r²SCAN run on amorphous Ga-Zn-O with Ga:Zn = 1:5, O atom (bonded to 1 Ga and 3 Zn; 3.21 Å from the defect) at interstitial H (charge -1; as a hydroxyl; nearest metals Zn at 2.5 Å, Zn at 2.6 Å, Zn at 2.7 Å, Zn at 2.8 Å and Zn at 2.9 Å) (remark: not checked against measurements; a learned potential made the glass; metals trap two of the electrons, and in HSE06 such forms are almost never as stable as charge +1; includes a lasting rearrangement of the glass; without the cell's charged background, about 0.2 eV higher per unit of positive charge; with the core hole its sign may differ) finished: initial-state contribution to the O 1s binding energy shift from the average over O atoms in the defect-free film = 0.30 eV, initial-state ΔBE(O 1s) vs. the same atom without the defect = -0.19 eV
r²SCAN run on amorphous multicomponent oxide with In, Ga and Zn cations in a mole ratio of 3:2:1, O atom (bonded to 2 In, 1 Ga and 1 Zn; 2.50 Å from the defect) at interstitial H (charge -1; as H on metal; nearest metals Ga at 1.7 Å, Ga at 1.9 Å, Ga at 2.8 Å, Ga at 2.9 Å and In at 3.3 Å) (remark: not checked against measurements; a learned potential made the glass; usually not the lowest form at this charge; without the cell's charged background, about 0.2 eV higher per unit of positive charge; with the core hole its sign may differ) finished: initial-state contribution to the O 1s binding energy shift from the average over O atoms in the defect-free film = -0.28 eV, initial-state ΔBE(O 1s) vs. the same atom without the defect = -0.17 eV
r²SCAN run on Ga₂O₃ in the amorphous phase, O atom (bonded to 4 Ga; 3.88 Å from the defect) at interstitial H (charge -1; as a hydroxyl; nearest metals Ga at 2.4 Å, Ga at 2.6 Å, Ga at 2.8 Å, Ga at 2.8 Å and Ga at 2.9 Å) (remark: not checked against measurements; a learned potential made the glass; metals trap two of the electrons; without the cell's charged background, about 0.2 eV higher per unit of positive charge; with the core hole its sign may differ) finished: initial-state contribution to the O 1s binding energy shift from the average over O atoms in the defect-free film = 0.46 eV, initial-state ΔBE(O 1s) vs. the same atom without the defect = 0.05 eV
r²SCAN run on amorphous In-Zn oxide (In:Zn = 1:5), O atom (bonded to 5 Zn; to 4 Zn without the defect; 3.53 Å from the defect) at an O vacancy with one H 4.0 Å away (charge -1; as H on metal; the missing O was bonded to 4 Zn; the metals nearest to the vacant site are In at 1.9 Å, Zn at 2.0 Å, Zn at 2.0 Å, Zn at 2.0 Å and In at 3.2 Å) (remark: not checked against measurements; a learned potential made the glass; it may ionize in a larger cell; metals trap two of the electrons, and in HSE06 such forms are almost never as stable as charge +1; without the cell's charged background, about 0.2 eV higher per unit of positive charge; with the core hole its sign may differ) finished: initial-state contribution to the O 1s binding energy shift from the average over O atoms in the defect-free film = -0.27 eV, initial-state ΔBE(O 1s) vs. the same atom without the defect = -0.33 eV
r²SCAN run on amorphous multicomponent oxide with In, Ga and Zn cations in a mole ratio of 1:1:2, O atom (bonded to 1 In, 1 Ga and 1 Zn; 2.96 Å from the defect) at an O vacancy holding one H (charge +1; as H on metal; the missing O was bonded to 1 Ga and 2 Zn; nearest metals Ga at 1.9 Å, Zn at 1.9 Å, Zn at 2.5 Å, Ga at 3.3 Å and Zn at 3.4 Å) (remark: not checked against measurements; a learned potential made the glass; without the cell's charged background, about 0.2 eV higher per unit of positive charge; with the core hole its sign may differ) finished: initial-state contribution to the O 1s binding energy shift from the average over O atoms in the defect-free film = -0.04 eV, initial-state ΔBE(O 1s) vs. the same atom without the defect = 0.18 eV
r²SCAN run on amorphous In-Ga-Zn oxide (In:Ga:Zn = 5:1:6), O atom (neighbours Ga at 1.90 Å (which has 4 O), Zn at 2.01 Å (4 O), In at 2.08 Å (5 O), Zn at 2.18 Å (5 O)), defect-free, quenched sample 5 (remark: not checked against measurements; a learned potential made the glass) finished: initial-state contribution to the O 1s binding energy shift from the average over O atoms in the defect-free film = 0.49 eV
r²SCAN run on amorphous Ga-Zn-O with Ga:Zn = 1:2, O atom (of a hydroxyl; neighbours Ga at 2.04 Å (which has 5 O), Zn at 2.08 Å (4 O); H at 0.979 Å; 0.98 Å from the defect) at interstitial H (charge +1; as a hydroxyl; nearest metals Ga at 2.4 Å, Zn at 2.5 Å, Zn at 2.6 Å, Zn at 2.8 Å and Ga at 2.9 Å) (remark: not checked against measurements; a learned potential made the glass; includes a lasting rearrangement of the glass; without the cell's charged background, about 0.2 eV higher per unit of positive charge; with the core hole its sign may differ) finished: initial-state contribution to the O 1s binding energy shift from the average over O atoms in the defect-free film = 0.44 eV, initial-state ΔBE(O 1s) vs. the same atom without the defect = 0.43 eV
r²SCAN run on amorphous In-Zn oxide (In:Zn = 1:3), O atom (bonded to 3 In and 1 Zn; 3.80 Å from the defect) at an O vacancy (charge +2; the missing O was bonded to 1 In and 4 Zn; nearest metals Zn at 2.0 Å, Zn at 2.1 Å, Zn at 2.3 Å, In at 2.4 Å and Zn at 3.0 Å) (remark: not checked against measurements; a learned potential made the glass; includes a lasting rearrangement of the glass; without the cell's charged background, about 0.2 eV higher per unit of positive charge; with the core hole its sign may differ) finished: initial-state contribution to the O 1s binding energy shift from the average over O atoms in the defect-free film = 0.20 eV, initial-state ΔBE(O 1s) vs. the same atom without the defect = 0.02 eV
r²SCAN run on amorphous In-Ga-O with In:Ga = 2:1, O atom (of a hydroxyl; neighbours Ga at 1.90 Å (which has 5 O), In at 2.08 Å (5 O); H at 0.987 Å; 0.99 Å from the defect) at interstitial H (charge +1; as a hydroxyl; nearest metals Ga at 2.5 Å, In at 2.7 Å, In at 2.8 Å, Ga at 3.1 Å and In at 3.1 Å) (remark: not checked against measurements; a learned potential made the glass; includes a lasting rearrangement of the glass; without the cell's charged background, about 0.2 eV higher per unit of positive charge; with the core hole its sign may differ) finished: initial-state contribution to the O 1s binding energy shift from the average over O atoms in the defect-free film = 0.99 eV, initial-state ΔBE(O 1s) vs. the same atom without the defect = 0.71 eV
r²SCAN run on low-density a-InGaZnO₄ (ρ = 4.75 g/cm³), O atom (bonded to 1 Ga and 2 Zn; 2.69 Å from the defect) at an O vacancy with one H 4.3 Å away (charge +1; as H on metal; the missing O was bonded to 2 In and 1 Ga; the metals nearest to the vacant site are Ga at 1.9 Å, In at 2.4 Å, In at 2.9 Å, Zn at 3.3 Å and Zn at 4.0 Å) (remark: not checked against measurements; a learned potential made the glass; without the cell's charged background, about 0.2 eV higher per unit of positive charge; with the core hole its sign may differ) finished: initial-state contribution to the O 1s binding energy shift from the average over O atoms in the defect-free film = -0.51 eV, initial-state ΔBE(O 1s) vs. the same atom without the defect = -0.39 eV
r²SCAN run on amorphous multicomponent oxide with In, Ga and Zn cations in a mole ratio of 2:3:1, O atom (bonded to 1 In, 1 Ga and 1 Zn; 3.45 Å from the defect) at an O vacancy (charge +2; the missing O was bonded to 2 Ga and 1 Zn; nearest metals Zn at 2.2 Å, In at 2.5 Å, Ga at 2.7 Å, Ga at 3.0 Å and Zn at 3.2 Å) (remark: not checked against measurements; a learned potential made the glass; without the cell's charged background, about 0.2 eV higher per unit of positive charge; with the core hole its sign may differ) finished: initial-state contribution to the O 1s binding energy shift from the average over O atoms in the defect-free film = -0.20 eV, initial-state ΔBE(O 1s) vs. the same atom without the defect = 0.03 eV
r²SCAN run on amorphous multicomponent oxide with In, Ga and Zn cations in a mole ratio of 1:1:4, O atom (bonded to 2 In and 2 Zn; 2.93 Å from the defect) at interstitial H (charge +1; as a hydroxyl; nearest metals Zn at 2.4 Å, In at 2.5 Å, Zn at 2.5 Å, In at 2.6 Å and Zn at 2.7 Å) (remark: not checked against measurements; a learned potential made the glass; includes a lasting rearrangement of the glass; without the cell's charged background, about 0.2 eV higher per unit of positive charge; with the core hole its sign may differ) finished: initial-state contribution to the O 1s binding energy shift from the average over O atoms in the defect-free film = -0.24 eV, initial-state ΔBE(O 1s) vs. the same atom without the defect = -0.02 eV
r²SCAN run on amorphous multicomponent oxide with In, Ga and Zn cations in a mole ratio of 5:1:3, O atom (bonded to 4 In; 2.75 Å from the defect) at an O vacancy holding one H (charge +1; as H on metal; the missing O was bonded to 4 In; nearest metals In at 2.0 Å, In at 2.0 Å, In at 2.3 Å, In at 3.6 Å and In at 3.6 Å) (remark: not checked against measurements; a learned potential made the glass; without the cell's charged background, about 0.2 eV higher per unit of positive charge; with the core hole its sign may differ) finished: initial-state contribution to the O 1s binding energy shift from the average over O atoms in the defect-free film = 0.51 eV, initial-state ΔBE(O 1s) vs. the same atom without the defect = 0.28 eV
r²SCAN run on amorphous multicomponent oxide with In, Ga and Zn cations in a mole ratio of 3:1:2, O atom (bonded to 1 In, 1 Ga and 2 Zn; 2.52 Å from the defect) at an O vacancy (charge +2; the missing O was bonded to 2 In and 1 Zn; nearest metals Zn at 2.2 Å, In at 2.6 Å, In at 2.6 Å, Zn at 2.9 Å and In at 3.1 Å) (remark: not checked against measurements; a learned potential made the glass; without the cell's charged background, about 0.2 eV higher per unit of positive charge; with the core hole its sign may differ) finished: initial-state contribution to the O 1s binding energy shift from the average over O atoms in the defect-free film = 0.41 eV, initial-state ΔBE(O 1s) vs. the same atom without the defect = 0.31 eV
r²SCAN run on amorphous In-Ga oxide (In:Ga = 1:5), O atom (bonded to 1 In and 2 Ga; 2.75 Å from the defect) at interstitial H (charge +1; as a hydroxyl; nearest metals Ga at 2.2 Å, Ga at 2.5 Å, In at 2.6 Å, Ga at 2.8 Å and Ga at 3.0 Å) (remark: not checked against measurements; a learned potential made the glass; without the cell's charged background, about 0.2 eV higher per unit of positive charge; with the core hole its sign may differ) finished: initial-state contribution to the O 1s binding energy shift from the average over O atoms in the defect-free film = 0.00 eV, initial-state ΔBE(O 1s) vs. the same atom without the defect = 0.08 eV
r²SCAN run on amorphous multicomponent oxide with In, Ga and Zn cations in a mole ratio of 2:1:2, O atom (of a hydroxyl; neighbours Zn at 2.03 Å (which has 4 O), In at 2.08 Å (5 O); H at 0.973 Å; 0.97 Å from the defect) at an O vacancy holding two H (charge +2; as one H on metal and a hydroxyl; the missing O was bonded to 2 In and 1 Zn; nearest metals In at 1.8 Å, Zn at 2.5 Å, Zn at 2.7 Å, In at 2.8 Å and Zn at 3.2 Å) (remark: not checked against measurements; a learned potential made the glass; the structure isn't a minimum in HSE06; includes a lasting rearrangement of the glass; without the cell's charged background, about 0.2 eV higher per unit of positive charge; with the core hole its sign may differ) finished: initial-state contribution to the O 1s binding energy shift from the average over O atoms in the defect-free film = 0.73 eV, initial-state ΔBE(O 1s) vs. the same atom without the defect = 1.23 eV
r²SCAN run on amorphous In-Zn-O with In:Zn = 2:1, O atom (bonded to 3 In and 1 Zn; 3.33 Å from the defect) at an O vacancy holding one H (charge -1; as H on metal; the missing O was bonded to 4 In; nearest metals In at 2.0 Å, In at 2.2 Å, In at 2.3 Å, In at 2.6 Å and Zn at 3.5 Å) (remark: not checked against measurements; a learned potential made the glass; it may ionize in a larger cell; metals trap two of the electrons, and in HSE06 such forms are almost never as stable as charge +1; without the cell's charged background, about 0.2 eV higher per unit of positive charge; with the core hole its sign may differ) finished: initial-state contribution to the O 1s binding energy shift from the average over O atoms in the defect-free film = 0.20 eV, initial-state ΔBE(O 1s) vs. the same atom without the defect = -0.02 eV
r²SCAN run on amorphous Ga-Zn oxide (Ga:Zn = 1:1), O atom (bonded to 2 Ga and 1 Zn; 3.23 Å from the defect) at interstitial H (charge -1; as a hydroxyl; nearest metals Zn at 2.5 Å, Ga at 2.6 Å, Ga at 2.6 Å, Zn at 2.7 Å and Zn at 2.9 Å) (remark: not checked against measurements; a learned potential made the glass; metals trap two of the electrons; without the cell's charged background, about 0.2 eV higher per unit of positive charge; with the core hole its sign may differ) finished: initial-state contribution to the O 1s binding energy shift from the average over O atoms in the defect-free film = -0.48 eV, initial-state ΔBE(O 1s) vs. the same atom without the defect = -0.05 eV
r²SCAN run on amorphous Ga-Zn-O with Ga:Zn = 5:1, O atom (bonded to 3 Ga; 3.74 Å from the defect) at interstitial H (charge +1; as a hydroxyl; nearest metals Ga at 2.4 Å, Ga at 2.4 Å, Ga at 2.5 Å, Ga at 2.9 Å and Zn at 3.1 Å) (remark: not checked against measurements; a learned potential made the glass; without the cell's charged background, about 0.2 eV higher per unit of positive charge; with the core hole its sign may differ) finished: initial-state contribution to the O 1s binding energy shift from the average over O atoms in the defect-free film = 0.55 eV, initial-state ΔBE(O 1s) vs. the same atom without the defect = 0.09 eV
r²SCAN run on amorphous In-Zn-O with In:Zn = 1:2, O atom (bonded to 3 In and 1 Zn; to 2 In and 2 Zn without the defect; 3.05 Å from the defect) at an O vacancy holding one H (charge -1; as H on metal; the missing O was bonded to 1 In and 3 Zn; nearest metals Zn at 1.9 Å, Zn at 2.1 Å, In at 2.3 Å, Zn at 2.4 Å and Zn at 2.8 Å) (remark: not checked against measurements; a learned potential made the glass; it may ionize in a larger cell; metals trap two of the electrons, and in HSE06 such forms are almost never as stable as charge +1; without the cell's charged background, about 0.2 eV higher per unit of positive charge; with the core hole its sign may differ) finished: initial-state contribution to the O 1s binding energy shift from the average over O atoms in the defect-free film = -0.75 eV, initial-state ΔBE(O 1s) vs. the same atom without the defect = -0.25 eV
r²SCAN run on amorphous In-Ga-Zn oxide (In:Ga:Zn = 1:2:1), O atom (neighbours Ga at 1.86 Å (which has 4 O), Ga at 1.87 Å (5 O), Zn at 2.13 Å (4 O), In at 2.57 Å (7 O); 2.49 Å from the defect) at interstitial H (charge -1; as H on metal; nearest metals Zn at 1.7 Å, Ga at 1.9 Å, Zn at 2.4 Å, Ga at 2.5 Å and In at 3.4 Å) (remark: not checked against measurements; a learned potential made the glass; usually not the lowest form at this charge; without the cell's charged background, about 0.2 eV higher per unit of positive charge; with the core hole its sign may differ) finished: initial-state contribution to the O 1s binding energy shift from the average over O atoms in the defect-free film = -0.30 eV, initial-state ΔBE(O 1s) vs. the same atom without the defect = -0.52 eV
r²SCAN run on amorphous In-Ga-O with In:Ga = 1:1, O atom (bonded to 2 In and 2 Ga; to 1 In and 2 Ga without the defect; 2.27 Å from the defect) at an O vacancy with one H 3.2 Å away (charge -1; as H on metal; the missing O was bonded to 1 In and 2 Ga; the metals nearest to the vacant site are In at 1.7 Å, Ga at 1.7 Å, Ga at 2.2 Å, Ga at 2.6 Å and Ga at 3.5 Å) (remark: not checked against measurements; a learned potential made the glass; metals trap two of the electrons, and in HSE06 such forms are almost never as stable as charge +1; includes a lasting rearrangement of the glass; without the cell's charged background, about 0.2 eV higher per unit of positive charge; with the core hole its sign may differ) finished: initial-state contribution to the O 1s binding energy shift from the average over O atoms in the defect-free film = -0.33 eV, initial-state ΔBE(O 1s) vs. the same atom without the defect = -0.25 eV
r²SCAN run on amorphous multicomponent oxide with In, Ga and Zn cations in a mole ratio of 4:1:1, O atom (bonded to 2 In and 1 Zn; 3.12 Å from the defect) at an O vacancy holding one H (charge +1; as H on metal; the missing O was bonded to 3 In and 1 Zn; nearest metals In at 2.2 Å, In at 2.3 Å, Zn at 2.5 Å, In at 2.6 Å and Ga at 3.3 Å) (remark: not checked against measurements; a learned potential made the glass; without the cell's charged background, about 0.2 eV higher per unit of positive charge; with the core hole its sign may differ) finished: initial-state contribution to the O 1s binding energy shift from the average over O atoms in the defect-free film = -0.56 eV, initial-state ΔBE(O 1s) vs. the same atom without the defect = 0.21 eV
r²SCAN run on In₂O₃ in the amorphous phase, O atom (bonded to 4 In; 3.41 Å from the defect) at an O vacancy with one H 2.5 Å away (charge -1; as H on metal; the missing O was bonded to 3 In; the metals nearest to the vacant site are In at 1.7 Å, In at 2.0 Å, In at 2.5 Å, In at 3.3 Å and In at 4.0 Å) (remark: not checked against measurements; a learned potential made the glass; it may ionize in a larger cell; metals trap two of the electrons, and in HSE06 such forms are almost never as stable as charge +1; without the cell's charged background, about 0.2 eV higher per unit of positive charge; with the core hole its sign may differ) finished: initial-state contribution to the O 1s binding energy shift from the average over O atoms in the defect-free film = -0.43 eV, initial-state ΔBE(O 1s) vs. the same atom without the defect = -0.06 eV